Simulation summary

| formula | case | functional | remark | result |
|---|---|---|---|---|
| Pb (single atom) / free-standing pristine 1L 1T-SnS$_2$ | at the saddle point for penetration through the sheet | r²SCAN+rVV10 | the highest hop lies on one face, not in the crossing | perpendicular distance from the mid-plane of the sheet 3.23 Å; Bader partial charge of lead 1.00 e; m$_{Hirshfeld}$(Pb) 0.00 μB; total magnetic moment 0 μB; minimum Pb–S separation 2.60 Å; E$_{def}$(sheet) 5.16 eV |
| single Nb atom on freestanding 1H-MoSe$_2$ monolayer with an Se divacancy formed by removing the top and bottom Se atoms of one column | where the atom settles on the sheet | r²SCAN+rVV10 | this method missed its lab check | perpendicular distance from the mid-plane of the sheet 1.72 Å |
| single Hf adatom on suspended graphene with a 555-777 divacancy (3 pentagons, 3 heptagons) | at the saddle point for penetration through the sheet | r²SCAN+rVV10 | - | perpendicular distance from the mid-plane of the sheet 0.40 Å; Bader partial charge of hafnium 2.06 e; minimum Hf–C separation 1.98 Å; E$_{def}$(sheet) 9.85 eV |
| one Cs atom on free-standing pristine monolayer 1H-MoS2 | at the transition state for passing through | r²SCAN+rVV10 | - | perpendicular distance from the mid-plane of the sheet 0.00 Å; Bader partial charge of cesium 0.58 e; m$_{Hirshfeld}$(Cs) 0.08 μB; total magnetic moment 1 μB; minimum Cs–Mo separation 2.45 Å; minimum Cs–S separation 2.73 Å |
| single Au atom on freestanding 1H-WS$_2$ monolayer with an S divacancy formed by removing the top and bottom S atoms of one column | at the saddle point for penetration through the sheet | r²SCAN+rVV10 | - | perpendicular distance from the mid-plane of the sheet 0.00 Å; Bader partial charge of gold -0.68 e; m$_{Hirshfeld}$(Au) 0.14 μB; total magnetic moment 1 μB; minimum Au–W separation 2.45 Å; E$_{def}$(sheet) 6.17 eV |
| one Ru atom on free-standing graphene with a divacancy whose 4 rim atoms each carry one H | where it lands | r²SCAN+rVV10 | this method missed its lab check | perpendicular distance from the mid-plane of the sheet 1.43 Å |
| one Sn atom on free-standing pristine hexagonal bilayer SiO2 | where it lands | r²SCAN+rVV10 | this method missed its lab check | perpendicular distance from the mid-plane of the sheet 4.90 Å |
| Na (single atom) / free-standing pristine 1L 1T-PtSe$_2$ | at the saddle point for penetration through the sheet | r²SCAN+rVV10 | - | perpendicular distance from the mid-plane of the sheet 0.01 Å; Bader partial charge of sodium 0.81 e; m$_{Hirshfeld}$(Na) 0.02 μB; total magnetic moment 1 μB; minimum Na–Pt separation 2.46 Å; minimum Na–Se separation 2.67 Å |
| one yttrium atom on an unsupported, defect-free monolayer of GaS | at the saddle point for penetration through the sheet | r²SCAN+rVV10 | - | perpendicular distance from the mid-plane of the sheet 4.26 Å; Bader partial charge of yttrium 1.05 e; m$_{Hirshfeld}$(Y) 1.52 μB; total magnetic moment 3 μB; minimum Y–S separation 2.65 Å; minimum Y–Ga separation 3.26 Å |
| one Li atom on free-standing monolayer 1H-WS2 with two neighbouring empty S columns | at the transition state for passing through | r²SCAN+rVV10 | the top is a crossing of two electronic states | perpendicular distance from the mid-plane of the sheet 0.00 Å; Bader partial charge of lithium 0.82 e; m$_{Hirshfeld}$(Li) 0.06 μB; total magnetic moment 1 μB; minimum Li–W separation 2.29 Å; minimum Li–S separation 2.47 Å |
| single Ni atom on freestanding 1H-WS$_2$ monolayer with an S divacancy formed by removing the top and bottom S atoms of one column | where the atom settles on the sheet | r²SCAN+rVV10 | this method missed its lab check | perpendicular distance from the mid-plane of the sheet 1.80 Å |
| single Li atom on free-standing monolayer 1H-MoS$_2$ doped with O at both S sites of one column | where the atom settles on the sheet | r²SCAN+rVV10 | this method missed its lab check | perpendicular distance from the mid-plane of the sheet 2.72 Å |
| one Ta atom on free-standing monolayer 1T-PtSe2 with two Se vacancies, one in each face and as close as they can be | where it lands | r²SCAN+rVV10 | this method missed its lab check | perpendicular distance from the mid-plane of the sheet 0.53 Å |
| single Zr atom on free-standing graphene with a mono-H-terminated divacancy (4 rim atoms, one H each) | at the saddle point for penetration through the sheet | r²SCAN+rVV10 | - | perpendicular distance from the mid-plane of the sheet 0.14 Å; Bader partial charge of zirconium 1.73 e; m$_{Hirshfeld}$(Zr) 0.00 μB; total magnetic moment 0 μB; minimum Zr–C separation 2.10 Å; minimum Zr–H separation 2.14 Å |
| one Y atom on free-standing graphene with a divacancy whose 4 rim atoms each carry one H | at its deepest site | r²SCAN+rVV10 | - | perpendicular distance from the mid-plane of the sheet 1.18 Å; Bader partial charge of yttrium 1.77 e; minimum Y–C separation 2.41 Å |
| one iridium atom on an unsupported 1T-PtS$_2$ monolayer with two sulfur vacancies, one on each side, at the closest possible distance | at the saddle point for penetration through the sheet | r²SCAN+rVV10 | - | perpendicular distance from the mid-plane of the sheet 0.55 Å; Bader partial charge of iridium 0.23 e; m$_{Hirshfeld}$(Ir) 0.51 μB; total magnetic moment 1 μB; minimum Ir–S separation 2.22 Å; minimum Ir–Pt separation 2.42 Å |